| Formula | Case | Functional | Remark | Result |
|---|---|---|---|---|
| Ru(0001)-(2×2) with 0.25 ML of O in hcp sites | N atom (bonded to 2 C and Zr, and to Ru of the surface; one of 2 alike) of intact adsorbed Zr(NMe2)4, coverage = 0.99/nm2 | r²SCAN+rVV10 | - | d_N-C 1.47 angstrom; d_N-Zr 2.42 angstrom; N–Ru bond length to the surface 2.24 angstrom; vertical position with respect to the top non-H surface atom prior to adsorption 1.1 angstrom |
| hydroxylated (-111) surface of monoclinic HfO2 with 2.3 terminal and 2.3 bridging OH groups per nm² | N atom (in C6H17HfN2O; bonded to 2 C and Hf, and to Hf of the surface) of the adsorbed product of the step O-Hf(NEtMe)3* + H2O → O-Hf(NEtMe)2(OH)* + HNEtMe (earlier: Hf(NEtMe)4 binds at O-H and loses NEtMe as HNEtMe), coverage = 0.76/nm2 | r²SCAN+rVV10 | the product may have lower forms | d_N-C 1.48 angstrom; d_N-Hf 2.16 angstrom; N–Hf bond length to the surface 2.40 angstrom; vertical position with respect to the top non-H surface atom prior to adsorption 0.7 angstrom |
| Si3N4(0001) (β phase, NH2: 6.0 nm⁻², NH: 6.0 nm⁻²) | N atom (in C3H12HfN3; bonded to 2 C and Hf) of the adsorbed product of the step N-Hf(NH2)(NEtMe)2* + NH3 → N-Hf(NH2)2(NEtMe)* + HNEtMe (earlier: Hf(NEtMe)4 binds at N-H and loses NEtMe as HNEtMe, then NH3 replaces the grafted group's NEtMe with NH2, releasing HNEtMe), coverage = 0.67/nm2 | r²SCAN+rVV10 | the product may have lower forms | d_N-C 1.45 angstrom; d_N-Hf 2.06 angstrom; vertical position with respect to the top non-H surface atom prior to adsorption 2.4 angstrom |
| amorphous InGaZnO4 with 6.9 OH groups/nm² | N atom (in C6H17N2OZr; bonded to 2 C and Zr) of the adsorbed product of the step O-Zr(NEtMe)3* + H2O → O-Zr(NEtMe)2(OH)* + HNEtMe (earlier: Zr(NEtMe)4 binds at O-H and loses NEtMe as HNEtMe), coverage = 0.86/nm2 | r²SCAN+rVV10 | one small patch, and a learned potential made the glass; the surface is metastable, as it has a lower form; the product may have lower forms | d_N-C 1.45 angstrom; d_N-Zr 2.04 angstrom; vertical position with respect to the top non-H surface atom prior to adsorption 1.4 angstrom |